Ag3PSe4 (space group Pmn21), (100) surface, 7.8 Å film by MACE-MPA-0 (machine-learned potential) -> surface formation energy 0.21 J m⁻²
VPd5 (space group Cmmm), (100) surface, 3.8 Å film by optPBE-vdW -> work function φ 5.00 eV
monoclinic MoSnSe₃Te (space group Pm), atomically thin sheet, layer count 1 by HSE -> theoretical bandgap 0.00 eV
Cu5Al, (10-10) film, about 8 Å thick ({11-20} on the underlying hexagonal axes), with Ag for the outermost Cu by GGA-PBEsol -> ⟨dNN⟩ 2.542 Å, vertical distance between the top and bottom atoms 6.991 Å, substituent–host NN distance in the slab 2.603 Å
Ta4Ir5Zn (space group P4/mmm), (101) surface, 11.4 Å film by PET-OMat-S (machine-learned potential) -> surface formation energy 2.48 J m⁻²
rhombohedral Ni₂Ru₆ScY₃ (space group R3m) by MACE-MPA-0 (machine-learned potential) -> transverse elastic wave velocity in the polycrystal 2.344 km/s, Debye temperature (elastic) 304.9 K
tetragonal ZnAgPd₂ (space group P4/mmm), point defect Vac_Ag[0], 32-atom simulation cell, with respect to the elemental phases by PET-MAD-S 1.6 (machine-learned potential) -> defect formation enthalpy ΔHf 1.28 eV
thortveitite-type Sc2Ge2O7 (space group C2/m), Ru substituting for Ge, 1 in 6 by AM05 (remark: doubtful: it includes the strain energy of another functional's geometry) -> substitutional energy 3.91 eV
cubic Fe₁₁Si₅ (space group Pm3̄m) by r²SCAN -> DOS within ~0.4 eV of EF 0.728 states/eV per atom, spin polarization near the Fermi level -11.03 %, max. atomic spin moment ms 2.829 μ_B
InSb2O4Br (space group P4/mmm), neutral Sb-on-In antisite, 32-atom cell by M06-2X -> theoretical largest energy gap near the Fermi level 4.322 eV, theoretical energy of the lowest unoccupied state relative to the highest occupied state 4.322 eV
hexagonal Nb₄BC₇ (space group P6̄m2) by HSE -> DOS within ~0.4 eV of EF 0.264 states/eV per atom, ω_max(Γ) of the simulation cell 1151 cm^-1
monoclinic SnGe₃Si₁₂ (space group Cm), point defect Siᵢ[0], cell size N_atoms = 48 by HISS -> theoretical largest energy gap near the Fermi level 0.430 eV, theoretical energy of the lowest unoccupied state relative to the highest occupied state 0.430 eV
CuHf₆Te₂, film with its surfaces parallel to the (101̄0) planes, film thickness ~13 Å, plane indexed on the ordered lattice, Zr replacing the outermost Hf atoms by r²SCAN -> total magnetic moment per atom 0.22 Bohr magnetons per atom
monoclinic AlBa₂Te₄ (space group P2₁/m), point defect Vac_Ba[0] (9-fold site), 28-atom simulation cell, with respect to the elemental phases by rMS-RPBEl (remark: doubtful: it includes the strain energy of another functional's geometry) -> defect formation enthalpy ΔHf 4.99 eV
trigonal Al₂Ga₄Ag₂Mg₃ (space group P3̄m1), point defect Vac_Mg[0] (13-fold site), cell size N_atoms = 44 by BEEF-vdW -> DOS within ~0.4 eV of EF 0.301 states/eV per atom
SnTiS₃Se, atomically thin sheet by r²SCAN (remark: doubtful) -> CBM depth below vacuum 5.58 eV
Ca2HfZrSb4 (space group P2/m), Bi substituting for Sb (next to 3 Ca, 1 Hf and 2 Zr), 1 in 16 by r²SCAN -> DOS within ~0.4 eV of EF 0.211 states/eV per atom
triclinic Sn₂Pb₅Se₇ (space group P1̄) by HSE -> theoretical largest energy gap near the Fermi level 0.245 eV, theoretical energy of the lowest unoccupied state relative to the highest occupied state 0.245 eV
RbKAuBi (space group Ama2), Sn substituting for Bi, 1 in 8 by DD-RSH-CAM -> theoretical energy of the lowest unoccupied state relative to the highest occupied state 0.732 eV, net spin magnetisation per cell 1 μ_B, max. atomic spin moment ms 0.239 μ_B
(100)-oriented tetragonal AlCu₂BSe₄ surface (space group I4̄), 13.4 Å thick layer by r2SCAN+D3(BJ) -> theoretical minimum vertical band gap 0.971 eV
cubic Co₈Mn₃Si₅ (space group Pm3̄m), point defect Re_Mn, 1/6 substitution by r²SCAN -> a 5.603 Å, avg. dopant–NN distance (8 neighbors) 2.460 Å, relative change in volume per atom 1.706 %
Ba4Sr4Ca5 (space group P-1) by GGA-PBEsol -> DOS within ~0.4 eV of EF 1.584 states/eV per atom
monoclinic Tl₃AsSe₂S (space group Cm) by LDA (remark: doubtful: the gap is so narrow that the bands may be inverted) -> harmonic mean of the directional hole effective masses 0.248 mₑ
monoclinic AlGa₂B₂As₅ (space group Cm), point defect Ge_B (site 1 of 2), 1/12 substitution by HSE (remark: doubtful: it includes the strain energy of another functional's geometry) -> substitutional energy 0.53 eV